First-principles data

## SrO3 (space group No. 41)
r2SCAN+D4 results
lowest optical-branch frequency at the BZ center (negative for an imaginary mode): 63.38 cm-1
average high-frequency dielectric constant: 2.869
zero-frequency electronic refractive index (directional average): 1.694

## Sc3RuAg2 (space group No. 123), ε_[001] = -1%, uniaxial
HSEsol results
lowest optical-branch frequency at the BZ center (negative for an imaginary mode): 80.46 cm-1